crystal  case  method  remark  result
the gas-phase protolysis WHCl5 + H2 → WH2Cl4 + HCl  -  r²SCAN-D4//ωB97X-D3(BJ)  the same calculation in ωB97M-V missed its lab check on activation energies; a lower saddle may exist  Δ‡H at 298 K (singlet PES, referenced to separated reactants) 79.3 kJ/mol
the gas-phase protolysis Sc(Me-amd)3 + N2H4 → Sc(Me-amd)2(NH2NH) + HMe-amd  HMe-amd: N,N'-dimethylacetamidine, Me-amd: N,N'-dimethylacetamidinate  r²SCAN-D4//ωB97X-D3(BJ)  the same calculation in ωB97M-V missed its lab check on activation energies; the saddle lies below the separated products  Δ‡H at 298 K (singlet PES, referenced to separated reactants) -42.5 kJ/mol
abstraction reaction W(CH3)6 + OH → W(CH2)(CH3)5 + H2O in the gas phase  -  PBE0-D3(BJ)//ωB97X-D3(BJ)  the same calculation in ωB97M-V missed its lab check on activation energies  enthalpy barrier at 298 K with respect to the free reactants on the doublet potential energy surface -20.2 kJ/mol
GeCl4 + Si2Cl6 → GeCl3SiCl3 + SiCl4 (silylation, gas phase)  -  PBE0-D3(BJ)//ωB97X-D3(BJ)  not checked against measurements  Δ‡H at 298 K (singlet PES, referenced to separated reactants) 290.2 kJ/mol
vapor-phase abstraction reaction of (ethylbenzene)(1,3-butadiene)ruthenium with NH2 to Ru(cyclo[C(CHCH3)CHCHCHCHCH])(CH2CHCHCH2) + NH3  PhEt: ethylbenzene  r²SCAN-D4//ωB97X-D3(BJ)  the same calculation in ωB97M-V missed its lab check on activation energies  enthalpy barrier at 298 K with respect to the free reactants on the doublet potential energy surface -4.2 kJ/mol
vapor-phase conversion of BBr3 and SiH(CH3)3 into BHBr2 and SiBr(CH3)3 by exchange of ligands  -  ωB97M-V//ωB97X-D3(BJ)  not checked against measurements  Δ‡H at 298 K (singlet PES, referenced to separated reactants) 39.7 kJ/mol
gas-phase protolysis Cu(P(CH3)3)Cp + HCOOH → Cu(P(CH3)3)(HCOO) + CpH  -  r²SCAN-D4//ωB97X-D3(BJ)  the same calculation in ωB97M-V missed its lab check on activation energies; the saddle lies below the separated products  Δ‡H at 298 K (singlet PES, referenced to separated reactants) 0.7 kJ/mol
abstraction reaction SiH(CH3)3 + CF3 → SiH(CH2)(CH3)2 + CHF3 in the gas phase  -  r²SCAN-D4//ωB97X-D3(BJ)  the same calculation in ωB97M-V missed its lab check on activation energies  enthalpy barrier at 298 K with respect to the free reactants on the doublet potential energy surface 20.1 kJ/mol
the gas-phase protolysis GeCl3OCH3 + CH3OH → GeCl2(OCH3)2 + HCl  -  r²SCAN-D4//ωB97X-D3(BJ)  the same calculation in ωB97M-V missed its lab check on activation energies  Δ‡H at 298 K (singlet PES, referenced to separated reactants) 44.9 kJ/mol
gas-phase oxidative-addition pathway from IrCl3 + H2O to IrH(OH)Cl3  -  PBE0-D3(BJ)//ωB97X-D3(BJ)  the same calculation in ωB97M-V missed its lab check on activation energies; strong spin-orbit coupling is left out  H(TS) − H(separated reactants) at 298 K on the triplet (S = 1) surface 46.8 kJ/mol
vapor-phase conversion of InCl3 and GeH4 into InHCl2 and GeH3Cl by exchange of ligands  -  r²SCAN-D4//ωB97X-D3(BJ)  not checked against measurements  Δ‡H at 298 K (singlet PES, referenced to separated reactants) 73.6 kJ/mol
homogeneous gas-phase protolytic reaction between SiHCl3 and CH3SH producing SiHCl2SCH3 and HCl  -  PBE0-D3(BJ)//ωB97X-D3(BJ)  the same calculation in ωB97M-V missed its lab check on activation energies  Δ‡H at 298 K (singlet PES, referenced to separated reactants) 91.8 kJ/mol
homogeneous gas-phase protolytic reaction between Si(CH3)4 and N2H4 producing Si(CH3)3(NHNH2) and CH4  -  PW6B95-D3(BJ)//ωB97X-D3(BJ)  the same calculation in ωB97M-V missed its lab check on activation energies  Δ‡H at 298 K (singlet PES, referenced to separated reactants) 208.4 kJ/mol
the gas-phase protolysis Ni(CH2CHCH2)Cp + (CH3)2NNH2 → Ni(CH3N(CH3)NH)Cp + CH3CHCH2  -  PW6B95-D3(BJ)//ωB97X-D3(BJ)  the same calculation in ωB97M-V missed its lab check on activation energies  Δ‡H at 298 K (singlet PES, referenced to separated reactants) 75.9 kJ/mol
homogeneous gas-phase protolytic reaction between Ga(CH3)3 and HBr producing Ga(CH3)2Br and CH4  -  ωB97M-V//ωB97X-D3(BJ)  this method missed its lab check on activation energies  Δ‡H at 298 K (singlet PES, referenced to separated reactants) 14.5 kJ/mol
gas-phase protolysis MoO2(acac)2 + HCl → MoO2(acac)Cl + Hacac  Hacac: acetylacetone (enol), acac: acetylacetonate  PW6B95-D3(BJ)//ωB97X-D3(BJ)  the same calculation in ωB97M-V missed its lab check on activation energies  Δ‡H at 298 K (singlet PES, referenced to separated reactants) 31.9 kJ/mol